{"compound": "BaSrZrPdO₆", "space_group": "F-43m, #216", "method": "PBEsol", "Debye temperature from elastic constants [K]": 533.2}